First-principles data

formula & system & functional & remark & result \\
\hline
amorphous phase of ZrO2 & reaction Zr-O + H2O → Zr-OH + H-O of one molecule with one Zr-O bond, site selected for a low-lying product state, Zr–O distance 1.96 Å, first shell of 6 O for the attacked Zr and 2 Zr for the leaving O, Zr–O–Zr = 146° & transition-state theory on r2SCAN+rVV10 & not checked against measurements; a learned potential made the glass; other bonds change too; the attacked bond doesn't fully break; no tunnelling or back reaction & lg A at 25 °C (prefactor A in s⁻¹, incl. ZPVE contribution) 14.7; lg A at 400 °C (prefactor A in s⁻¹, incl. ZPVE contribution) 13.9; lg A at 900 °C (prefactor A in s⁻¹, incl. ZPVE contribution) 13.7 \\
non-crystalline In-Zn oxide of metal composition In:Zn = 1:3 & O atom (bonded to 1 In and 3 Zn; 2.78 Å from the defect) at interstitial H (charge +1; as a hydroxyl; nearest metals Zn at 2.4 Å, Zn at 2.5 Å, Zn at 2.5 Å, Zn at 2.5 Å and In at 2.6 Å) & LAK on r2SCAN geometries & such values missed their lab check; a learned potential made the glass & ¹⁷O NMR quadrupolar coupling parameter C_Q 4.50 MHz \\